First-principles data

DFT-r2SCAN predicts that Ba₂CoSi (R3m) has a net magnetic moment of 0.00 μB per atom.
DFT-r2SCAN gives K₂BeSiH₆ (P3m1) a net magnetic moment of 0.00 μB per atom.
DFT-r2SCAN predicts that L21 TbCu₂In (remark: 4f moments left out) has a net magnetic moment of 0.00 μB per atom.
DFT-r2SCAN predicts that NaLaO2 (R-3m) has a net magnetic moment of 0.00 μB per atom.
DFT-r2SCAN gives Zr₃Cu₃Zn₁₄ (Im3̄) a net magnetic moment of 0.00 μB per atom.
r²SCAN+U+rVV10 predicts that Ni₃Mo₄O₁₅ (Cc) has a net magnetic moment of 0.00 μB per atom.
r²SCAN+rVV10 predicts that Ag₂In₂HfTiS₈ (P222₁) has a net magnetic moment of 0.00 μB per atom.
DFT-r2SCAN predicts that Rb2BaW2O8 (R-3m) has a net magnetic moment of 0.00 μB per atom.
DFT-r2SCAN gives TiNi₃ (R3̄m) a net magnetic moment of 0.00 μB per atom.
r²SCAN+rVV10 gives CsNO₃ (R3̄c) a net magnetic moment of 0.00 μB per atom.
DFT-r2SCAN gives AgPN₂ (I4̄2d) a net magnetic moment of 0.00 μB per atom.
DFT-r2SCAN predicts that ScGeS₃ (R3̄) has a net magnetic moment of 0.00 μB per atom.
DFT-r2SCAN gives Ni₂BeGe (Fm3̄m) a net magnetic moment of 0.00 μB per atom.
r²SCAN+rVV10 gives Mg₄PoSe₃ (R3m) a net magnetic moment of 0.00 μB per atom.
DFT-r2SCAN predicts that TaNbSi (Pnma) has a net magnetic moment of 0.00 μB per atom.
DFT-r2SCAN predicts that Zn₂AlO₂(BO₃) (Pbam) has a net magnetic moment of 0.00 μB per atom.